DFT results

| Crystal | Case | Method | Remark | Result |
|---|---|---|---|---|
| O2 on S's site in free-standing monolayer 1T-SnS2 | - | r2SCAN+rVV10 | such values missed their lab check | transition level above valence band (+2/0) 0.11 eV; transition level below conduction band (+2/0) 1.85 eV; transition level relative to the vacuum level (+2/0) -7.01 eV |
| diamond (C) | vacancy, net spin 0 μB at charge 0 and 1 μB at charge -1, in a metastable form at charge -1 | DFT-HSE06 | the spin is unsure; may be a broken-symmetry spin state | transition level above valence band (0/-1) 2.58 eV; transition level below conduction band (0/-1) 2.71 eV |